First-principles data

grain boundary diffusion of Ag along the Σ5 (210)[001] symmetric tilt grain boundary in fcc Cu by RPBE (remark: the same calculation in r2SCAN missed its lab check) → activation energy including any defect formation (along [001]) 1.02 eV, activation energy including any defect formation (along [1-20]) 1.02 eV, activation energy in the easiest direction minus the bulk's -0.54 eV, activation energy in the easiest direction minus the bulk's, plus the segregation energy -1.03 eV
diffusion of Ge through the fcc Al lattice by RPBE (remark: the same calculation in r2SCAN missed its lab check) → activation energy including any defect formation 1.14 eV
B diffusion along the bcc W Σ5[001](310) STGB by DFT (r2SCAN) (remark: this method missed its lab check) → activation energy including any defect formation (along [001]) 2.91 eV, activation energy including any defect formation (along [1-30]) 2.91 eV, activation energy in the easiest direction minus the bulk's 1.21 eV, activation energy in the easiest direction minus the bulk's, plus the segregation energy -3.05 eV